First-principles data

Ti3Nb3Si4 [Amm2] by r2SCAN => density of states within about 0.4 eV of the Fermi level 0.371 states/eV per atom
L21 FeCo$_{2}$Ga, Re$_{\mathrm{Ga}}$ defect, 1 in every 8 substituted by r2SCAN => density of states within about 0.4 eV of the Fermi level 0.319 states/eV per atom, spin polarisation near the Fermi level 27.36 %, net spin moment of the cell 44 μB, largest spin moment on one atom 3.022 μB